compound & case & functional & remark & difference of the Zr 3d binding energy from that of gaseous ZrF4 (the solid's counted from the Fermi level, and the gas's from the vacuum level) [eV] \\
\hline
amorphous ZrO2 between TiN(001) electrodes with 5.2 more O per nm² & Zr atom (bonded to 5 O at 2.08 to 2.18 Å, 1 F at 2.24 Å and 1 N at 2.73 Å; bonded to the added F; 2.7 Å into the amorphous ZrO2 from the electrode's outer plane) at F on O's site (1.9 Å into the amorphous ZrO2 from the electrode's outer plane) in a stack & PBEsol ΔSCF on r2SCAN geometries & atoms' shifts narrowly missed their lab check; one small model of the interface; a final state screened by an electron from the metal, up to 1 eV under the poorly screened one; the oxide's binding energies are probably too high & -8.80 \\